Simulation summary

PET-OMat-S (machine-learned potential) gives La2NiTe in R-3m (cell parameters taken from La2PtTe) (remark: without LO-TO splitting) a top optical phonon of 136 cm⁻¹.
r2SCAN+D3(BJ)-ATM gives CdCN2 in R-3m (+0.5% (0001) biaxial strain) (remark: without LO-TO splitting) a top optical phonon of 2044 cm⁻¹.
PBE0 predicts that BaSrCdP2 in Cmc2_1 (remark: without LO-TO splitting) has a top optical phonon of 262 cm⁻¹.
PET-MAD-S 1.6 (machine-learned potential) predicts that HfPd2Al in P63/mmc (remark: without LO-TO splitting) has a top optical phonon of 322 cm⁻¹.
MACE-MPA-0 (machine-learned potential) predicts that Ti2Si2O7 in C2/m (remark: without LO-TO splitting) has a top optical phonon of 1125 cm⁻¹.
r2SCAN+D3(BJ) predicts that BiSb3STe5 in Pm (+1.2% uniaxial strain along [001]) (remark: without LO-TO splitting) has a top optical phonon of 185 cm⁻¹.
PET-OMat-S (machine-learned potential) predicts that InBAl2Sb4 in I-4 (remark: without LO-TO splitting) has a top optical phonon of 483 cm⁻¹.
GGA-PBEsol gives CrB-type NbB in Cmcm (+4.5% biaxial strain in the (010) plane) (remark: without LO-TO splitting) a top optical phonon of 534 cm⁻¹.